DFT results

Crystal	System	Method	Quadrupole coupling eQVzz/h of ⁶⁹Ga [MHz]	Net spin on the atom (in its Voronoi cell) [electrons]
gallium nitride	Ge_Ga–Nᵢ, charge +1, spin 1/2, about C1 symmetry, nucleus: Ga with 4 N at 1.93 to 1.95 Å, 4.54 Å from the atom with the most spin	DD-PBE0 on HSE06 geometries	-5.05	0.004